DFT results

| compound | space group | system | method | remark | result |
|---|---|---|---|---|---|
| amorphous In-Ga-Zn oxide (In:Ga:Zn = 2:1:2) | - | Zn atom (bonded to 5 O; to 4 O without the defect; 2.68 Å from the defect) at interstitial H (charge -1; as a hydroxyl; nearest metals In at 2.7 Å, Zn at 2.7 Å, Zn at 2.7 Å, Ga at 2.9 Å and Zn at 3.0 Å) | LAK on r²SCAN geometries | such values missed their lab check; a learned potential made the glass; metals trap two of the electrons, and in HSE06 such forms are almost never as stable as charge +1; includes a lasting rearrangement of the glass | quadrupole coupling C_Q of ⁶⁷Zn 27.9 MHz |
| a-InZnO (In:Zn = 1:2) | - | O atom (bonded to 2 In and 2 Zn; 2.99 Å from the defect) at an O vacancy with one H 2.5 Å away (charge -1; as H on metal; the missing O was bonded to 1 In and 3 Zn; the metals nearest to the vacant site are In at 1.6 Å, Zn at 1.8 Å, Zn at 1.8 Å, Zn at 2.1 Å and In at 3.4 Å) | HSE06 on r²SCAN geometries | such values missed their lab check; a learned potential made the glass; it may ionize in a larger cell; metals trap two of the electrons, and in HSE06 such forms are almost never as stable as charge +1 | quadrupole coupling C_Q of ¹⁷O -3.08 MHz |
| ordered Ga₀.₁₂₅Al₀.₈₇₅N | Cm | interstitial Mn (Mnᵢ), chemically ordered alloy, elemental reservoirs (Δμi = 0 for all species) | HSE06 | a lower state may be missing; a hybrid suits this metal reservoir poorly; not checked against measurements | formation energy with Fermi level in mid gap 5.53 eV; most stable charge with Fermi level in mid gap 2 e; formation energy with Fermi level at valence band top (charge +4) -0.28 eV; formation energy with Fermi level at valence band top (charge +3) -0.20 eV; formation energy with Fermi level at valence band top (charge +2) 0.30 eV; formation energy with Fermi level at valence band top (charge +1) 2.98 eV |
| hydrogen interstitial (H_i) in amorphous In-Ga oxide with In:Ga = 3:1 | - | 180-atom supercell, sample 1, EF at the CBM, referenced to ½H₂ | HSE06 (relaxed in HSE06) | a learned potential made the glass; the activation energy is too high, to judge by measurements | lowest formation energy plus long-range migration barrier (charge +1) -0.08 eV |
| monoclinic HfO₂ | - | Hf-site Sc (ScHf) | DD-RSH-CAM | this charge state isn't settled | distance from the Sc atom to its nearest neighbour, O (charge +3) 2.00 Å; displacement of the Sc atom from the lattice site (charge +3) 0.57 Å |
| scandium- and phosphorus-doped TiO₂ anatase (1 Sc and 1 P in place of titanium in 16 formula units) | - | space group P1, fully optimized lattice, most stable atomic arrangement found, axes referred to ideal anatase with a ≤ b | PBEsol on r²SCAN+rVV10 geometries | not checked against measurements | mean Born effective charge of Ti along a 6.77 e; mean Born effective charge of Ti along b 6.01 e; mean Born effective charge of Ti along c 5.33 e; mean Born effective charge of Sc along a 3.16 e; mean Born effective charge of Sc along b 4.75 e; mean Born effective charge of Sc along c 5.06 e |
| CH3CH2OH adsorbed on Ir(111) precovered with 2.9 PF3 per nm² | - | 1.03 nm² cell | r²SCAN+rVV10//rev-vdW-DF2 | the same calculation in rev-vdW-DF2 missed its lab check on clean surfaces | adsorption energy (negative if bound) -1.02 eV; change in adsorption energy from the clean surface (positive if weaker) -0.02 eV |
| N2O adsorbed on a free monolayer of WSe2 | - | coverage 0.66 per nm², intact | rev-vdW-DF2//r²SCAN+rVV10 | not checked against measurements | adsorption energy (negative if bound) -0.15 eV |